DFT results

| crystal | system | functional | remark | vacuum level (VL) shift due to the adsorbate, referenced to the adsorbate-free surface [eV] |
|---|---|---|---|---|
| hydroxylated m-HfO2(-111) slab with 2.3 singly coordinated and 2.3 bridge-bonded OH groups per nm² of surface | adsorbed product of the step O-H* + RuCp2 → O-Ru(C5H5)* + CpH, adsorbate coverage of 0.76 per nm² | r2SCAN on r2SCAN+rVV10 geometries | the product may have lower forms | -0.37 |
| α-cristobalite SiO2(101) surface with 4.9 single silanol groups per nm² | intact adsorbed BBr3, adsorbate coverage of 0.61 per nm² | r2SCAN on r2SCAN+rVV10 geometries | - | 0.55 |
| hydroxylated α-Al2O3(0001), with 15.3 bridging OH per nm² | intact adsorbed acetylacetone (enol), coverage 0.73 per nm² | r2SCAN on r2SCAN+rVV10 geometries | - | -0.04 |